Simulation summary

Ni₂CuAl₄ (Amm2, orthorhombic), (010) slab, 5.5 Å film
functional: HSE06 hybrid DFT
remark: doubtful: the cells may differ in a second way, such as a distortion that only some of them made, so their differences needn't come from the stated change
work function: 4.1 eV